Relaxed structures from a DFT study of PH3 adsorbed on Si(100)-(2×1), with one Br on each dimer atom

They can include metastable forms and reference structures, such as a clean host or a free molecule. Learned potentials proposed many of the starting structures, and made any amorphous part.

A slab (Br8H19PSi56), relaxed in r2SCAN+rVV10 with the first 32 atoms held:
84
Lattice="10.8715 0 0 0 10.8715 0 0 0 28" pbc="T T F"
H 0.806 0.806 5.004
H 6.24 0.804 5
H 1.912 1.912 5.004
H 7.349 1.914 5
H 3.524 3.524 5.004
H 8.958 3.522 5
H 4.63 4.63 5.004
H 10.067 4.632 5
H 0.804 6.24 5
H 6.242 6.242 5.004
H 1.914 7.349 5
H 7.348 7.348 5.004
H 3.522 8.958 5
H 8.959 8.959 5.004
H 4.632 10.067 5
H 10.066 10.066 5.004
Si 0 0 5.927
Si 5.436 0 5.927
Si 2.718 2.718 5.927
Si 8.154 2.718 5.927
Si 0 5.436 5.927
Si 5.436 5.436 5.927
Si 2.718 8.154 5.927
Si 8.154 8.154 5.927
Si 4.077 1.359 7.286
Si 9.513 1.359 7.286
Si 1.359 4.077 7.286
Si 6.795 4.077 7.286
Si 4.077 6.795 7.286
Si 9.513 6.795 7.286
Si 1.359 9.513 7.286
Si 6.795 9.513 7.286
Si 8.132 0.022 8.643
Si 5.458 2.696 8.643
Si 10.85 2.74 8.643
Si 8.176 5.414 8.643
Si 2.696 5.458 8.643
Si 0.022 8.132 8.643
Si 5.414 8.176 8.643
Si 2.74 10.85 8.643
Si 1.359 1.359 9.921
Si 4.078 4.077 9.921
Si 6.795 6.795 9.922
Si 9.513 9.513 9.922
Si 6.795 1.359 10.078
Si 9.512 4.077 10.078
Si 1.359 6.795 10.078
Si 4.077 9.513 10.078
Si 0.001 0 11.243
Si 2.719 2.718 11.242
Si 5.436 5.436 11.243
Si 8.154 8.154 11.243
Si 5.436 0 11.475
Si 8.154 2.718 11.475
Si 0 5.436 11.474
Si 2.718 8.154 11.475
Si 9.579 1.294 12.724
Si 4.011 1.424 12.723
Si 1.425 4.011 12.722
Si 6.729 4.143 12.725
Si 4.143 6.73 12.725
Si 9.447 6.86 12.725
Si 6.86 9.446 12.725
Si 1.293 9.578 12.725
Si 2.213 0.504 13.933
Si 0.506 2.213 13.932
Si 4.928 3.224 13.931
Si 3.221 4.933 13.932
Si 7.65 5.939 13.936
Si 5.942 7.648 13.935
Si 10.367 8.658 13.934
Si 8.659 10.367 13.932
Br 8.149 0.022 16.03
Br 0.001 2.744 16.03
Br 5.433 2.705 16.033
Br 8.173 5.412 16.029
Br 2.707 5.453 16.029
Br 0.005 8.141 16.033
Br 5.432 8.166 16.034
Br 2.726 10.857 16.031
H 7.784 2.595 17.958
H 9.221 1.514 18.963
P 8.761 2.856 18.952
H 7.854 2.641 20.022

A slab (Br8H19PSi56), relaxed in r2SCAN+rVV10 with the first 32 atoms held:
84
Lattice="10.8715 0 0 0 10.8715 0 0 0 28" pbc="T T F"
H 0.806 0.806 5.004
H 6.24 0.804 5
H 1.912 1.912 5.004
H 7.349 1.914 5
H 3.524 3.524 5.004
H 8.958 3.522 5
H 4.63 4.63 5.004
H 10.067 4.632 5
H 0.804 6.24 5
H 6.242 6.242 5.004
H 1.914 7.349 5
H 7.348 7.348 5.004
H 3.522 8.958 5
H 8.959 8.959 5.004
H 4.632 10.067 5
H 10.066 10.066 5.004
Si 0 0 5.927
Si 5.436 0 5.927
Si 2.718 2.718 5.927
Si 8.154 2.718 5.927
Si 0 5.436 5.927
Si 5.436 5.436 5.927
Si 2.718 8.154 5.927
Si 8.154 8.154 5.927
Si 4.077 1.359 7.286
Si 9.513 1.359 7.286
Si 1.359 4.077 7.286
Si 6.795 4.077 7.286
Si 4.077 6.795 7.286
Si 9.513 6.795 7.286
Si 1.359 9.513 7.286
Si 6.795 9.513 7.286
Si 8.132 0.022 8.643
Si 5.458 2.696 8.643
Si 10.85 2.74 8.643
Si 8.176 5.414 8.643
Si 2.696 5.458 8.643
Si 0.022 8.132 8.643
Si 5.414 8.176 8.643
Si 2.74 10.85 8.643
Si 1.359 1.359 9.921
Si 4.077 4.077 9.921
Si 6.795 6.795 9.922
Si 9.513 9.512 9.921
Si 6.795 1.359 10.077
Si 9.513 4.077 10.077
Si 1.359 6.795 10.078
Si 4.077 9.513 10.078
Si 0 0 11.242
Si 2.719 2.718 11.243
Si 5.436 5.436 11.244
Si 8.154 8.154 11.243
Si 5.436 0 11.475
Si 8.153 2.719 11.475
Si 0 5.436 11.474
Si 2.718 8.154 11.475
Si 9.578 1.293 12.723
Si 4.012 1.425 12.724
Si 1.426 4.013 12.723
Si 6.729 4.143 12.725
Si 4.143 6.729 12.725
Si 9.446 6.86 12.724
Si 6.86 9.447 12.724
Si 1.294 9.579 12.724
Si 2.213 0.506 13.932
Si 0.504 2.215 13.93
Si 4.932 3.222 13.934
Si 3.224 4.93 13.934
Si 7.649 5.941 13.935
Si 5.94 7.65 13.934
Si 10.366 8.659 13.931
Si 8.658 10.367 13.934
Br 8.152 0.015 16.032
Br 5.45 2.703 16.03
Br 10.852 2.733 16.026
Br 2.708 5.443 16.033
Br 8.162 5.425 16.033
Br 0.013 8.137 16.029
Br 5.423 8.171 16.03
Br 2.721 10.866 16.033
H 0.04 10.595 18.079
H 1.173 1.181 18.99
P 10.719 0.688 19.1
H 0.189 10.653 20.138

A slab (Br8H19PSi56), relaxed in r2SCAN+rVV10 with the first 32 atoms held:
84
Lattice="10.8715 0 0 0 10.8715 0 0 0 28" pbc="T T F"
H 0.806 0.806 5.004
H 6.24 0.804 5
H 1.912 1.912 5.004
H 7.349 1.914 5
H 3.524 3.524 5.004
H 8.958 3.522 5
H 4.63 4.63 5.004
H 10.067 4.632 5
H 0.804 6.24 5
H 6.242 6.242 5.004
H 1.914 7.349 5
H 7.348 7.348 5.004
H 3.522 8.958 5
H 8.959 8.959 5.004
H 4.632 10.067 5
H 10.066 10.066 5.004
Si 0 0 5.927
Si 5.436 0 5.927
Si 2.718 2.718 5.927
Si 8.154 2.718 5.927
Si 0 5.436 5.927
Si 5.436 5.436 5.927
Si 2.718 8.154 5.927
Si 8.154 8.154 5.927
Si 4.077 1.359 7.286
Si 9.513 1.359 7.286
Si 1.359 4.077 7.286
Si 6.795 4.077 7.286
Si 4.077 6.795 7.286
Si 9.513 6.795 7.286
Si 1.359 9.513 7.286
Si 6.795 9.513 7.286
Si 8.132 0.022 8.643
Si 5.458 2.696 8.643
Si 10.85 2.74 8.643
Si 8.176 5.414 8.643
Si 2.696 5.458 8.643
Si 0.022 8.132 8.643
Si 5.414 8.176 8.643
Si 2.74 10.85 8.643
Si 1.359 1.359 9.922
Si 4.077 4.077 9.921
Si 6.795 6.795 9.922
Si 9.513 9.513 9.922
Si 6.795 1.359 10.078
Si 9.513 4.077 10.078
Si 1.359 6.795 10.078
Si 4.077 9.512 10.078
Si 0 0 11.244
Si 2.718 2.718 11.243
Si 5.436 5.436 11.243
Si 8.154 8.154 11.243
Si 5.436 0 11.474
Si 8.154 2.718 11.475
Si 0 5.436 11.475
Si 2.718 8.154 11.475
Si 9.578 1.293 12.725
Si 4.011 1.424 12.723
Si 1.424 4.011 12.724
Si 6.729 4.143 12.724
Si 4.143 6.729 12.725
Si 9.448 6.861 12.724
Si 6.861 9.448 12.724
Si 1.293 9.578 12.725
Si 2.213 0.505 13.934
Si 0.504 2.213 13.935
Si 4.932 3.221 13.932
Si 3.223 4.929 13.932
Si 7.65 5.94 13.933
Si 5.942 7.649 13.932
Si 10.367 8.659 13.934
Si 8.658 10.367 13.935
Br 8.142 0.012 16.032
Br 5.453 2.707 16.028
Br 10.858 2.729 16.031
Br 2.704 5.444 16.031
Br 8.164 5.42 16.031
Br 0.011 8.141 16.032
Br 5.426 8.165 16.032
Br 2.731 10.861 16.031
H 5.253 5.547 17.94
P 5.889 5.048 19.105
H 6.221 6.344 19.578
H 4.678 5.008 19.845
